DFT results

| Formula | Case | Functional | Remark | Quadrupole coupling C_Q of ⁷¹Ga [MHz] |
|---|---|---|---|---|
| amorphous InGaZnO4 cooled from the melt at 3 K/ps | Ga atom (bonded to 4 O; 3.93 Å from the defect) at an O vacancy holding one H (charge +1; as H on metal; the missing O was bonded to 1 In, 1 Ga and 2 Zn; nearest metals Zn at 1.8 Å, In at 2.2 Å, Zn at 2.3 Å, Zn at 3.0 Å and Ga at 3.1 Å) | HSE06 on r2SCAN geometries | such values missed their lab check; a learned potential made the glass | -17.1 |